DFT results

r²SCAN run on Ir5Rh4 (space group I4/mmm), (100) surface, 12.1 Å film finished: average distance from each atom to its closest neighbor = 2.622 Å, extent of the slab's atomic coordinates along the surface normal = 10.60 Å, minimum nearest-neighbour distance = 2.560 Å